[r²SCAN, against HSE06's band edges] monoclinic Pb₈Zr₅Ti₃O₂₄ (space group Pm, no. 6), Sc replacing Zr: acceptor energy level EA measured from the top of the valence band = 0.34 eV, depth of the defect's deepest level from the nearer band edge = 0.34 eV, defect luminescence band maximum = 2.37 eV, classical capture barrier = 1.54 eV
[r²SCAN] calcium ferrite-type CaAl₂O₄ (space group Pnma, no. 62): self-trapping energy EST of a hole = 0.73 eV, depth of the hole polaron level = 2.08 eV
[r²SCAN+rVV10] orthorhombic Ta₃GeN (space group Cmcm, no. 63): elongation of the Wulff polyhedron = 1.4, flatness of the Wulff construction = 1.046, area fraction of the dominant facet family in the Wulff shape = 63 %, area-weighted mean surface energy from the Wulff construction = 1.96 J/m^2, energy of formation for a particle 5 nanometres in size = -0.513 eV/atom, sphericity (Wulff construction) = 0.88
[r²SCAN] tetragonal Mn₄N₃ (space group I4/mmm, no. 139), (100)-oriented surface (remark: on (100), next to Mn): activation barrier Ea for dissociative adsorption of H₂(g) calculated with the r2SCAN functional = 0.535 eV, final-state energy for H₂ dissociation onto adjacent sites (r2SCAN) = -0.04 eV, transition-state (TS) energy for H₂ splitting at the r2SCAN level = 0.54 eV